We ran r2SCAN+rVV10 on Zn2SbI [I-42d] and found that its bulk elastic modulus is 35 GPa. When UCoGeH2 [P6_3/mmc] is calculated with PBEsol, the bulk elastic modulus is 156 GPa. When YMg3BeB27 [Cm] is calculated with r2SCAN, the bulk elastic modulus is 183 GPa. When Nb6Si7As5 [P4mm] is calculated with r2SCAN, the bulk elastic modulus is 161 GPa.